Compound & Space group & Theory & Result \\
\hline
monoclinic Cu$_{2}$PtF$_{6}$ & C2/c & r²SCAN+U+rVV10 & average volume per atom 12 Å³ per atom \\
Sc6RuBi2 & P-62m & r²SCAN & net spin moment with SOC 0.66 μB per formula unit \\
triclinic MgMn$_{6}$(PO$_{4}$)$_{6}$ & P1 & r²SCAN+U & conduction-band effective mass 9.50 mₑ \\
rhombohedral FrAuH$_{2}$ & R-3m & HSE & calculated smallest direct gap 4.32 eV; calculated E$_{g}$ (with SOC) 3.93 eV; calculated smallest same-k valence-to-conduction gap with SOC 4.03 eV \\